HSE06 gives EuTiSbO6 in P312 a calculated band gap of 3.18 eV.

r2SCAN predicts that Sc5Fe2Te2 in Cmcm has a mean Bader charge (Sc) of 1.31 e, a mean Bader charge (Fe) of -1.73 e and a mean Bader charge (Te) of -1.55 e.